DFT results

formula & symmetry & theory & result \\
\hline
Ga$_{2}$Sc$_{5}$Sb$_{2}$ & Cmce & r2SCAN & Ga-site V$_{zz}$ 4.82 ×10²¹ V/m²; η of the EFG at Ga 0.03; size of the Ga NMR quadrupolar coupling C$_{Q}$ 19.9 MHz; highest Ga NQR frequency 9.97 MHz; Sb-site V$_{zz}$ 1.77 ×10²¹ V/m²; η of the EFG at Sb 0.94 \\
C$_{7}$H$_{10}$N$_{2}$O$_{6}$ & P2$_{1}$ & r2SCAN+rVV10 & enthalpy of formation -0.58 eV/atom \\